DFT results

product complex of the gas-phase ligand exchange Sb(N(CH3)2)3 + BH3 → SbH(N(CH3)2)2 + BH2N(CH3)2, multiplicity: singlet by ωB97X-D3(BJ) => B-N distance (bond that the reaction forms) 1.55 Å, B-N Mayer bond order (bond that the reaction forms) 0.82